Calculated properties

Compound & Symmetry & System & Functional & Result \\
\hline
GaZnPO & P2$_{1}$, #4 & NSP calculation & r²SCAN+rVV10 & enthalpy of formation -1.05 eV atom⁻¹ \\
Zn2Ti3O8 & P21 & - & DFT (r2SCAN) & net magnetic moment μ 0.00 μB/atom \\